DFT results

crystal, space group, system, theory, result
ordered GeS0.5Se0.5, "P2_1/m, no. 11", (001) plane strained biaxially by +2.4%, LDA, hole effective mass mh* harmonically averaged over directions 0.498 m₀; elastic strain energy 7.541 meV per atom; mean in-plane normal stress in the tension-positive convention 2.293 GPa
SbI3, -, sheet, PBE+D3(BJ), in-plane ⟨Y2D⟩ 14.73 N/m
AsGaInN, "R3m, no. 160", -, r2SCAN+rVV10, atomic volume 18.0 Å³/atom
PbSi9, "I-4, no. 82", -, PBE, bulk modulus B0 78 GPa
AgBiO4Zn2, "Pmc2_1, no. 26", (001) plane strained biaxially by +1.5%, PET-OMAD-S (machine-learned potential), elastic strain energy 3.306 meV per atom; mean in-plane normal stress in the tension-positive convention 2.540 GPa
Cu6GaSn, "Pmm2, no. 25", (001) plane strained biaxially by +0.8%, PET-OMAD-S (machine-learned potential), atomic volume 13.0 Å³/atom
Mg7SeTe6, "R-3m, no. 166", (0001) plane strained biaxially by +2.4%, PBEsol+D3(BJ), computed smallest valence-to-conduction band gap at the same k-point 1.031 eV
Be3ZnO4, I-42m, +0.5% biaxial strain in the (001) plane, PBE0@PBE, computed smallest valence-to-conduction band gap at the same k-point 7.051 eV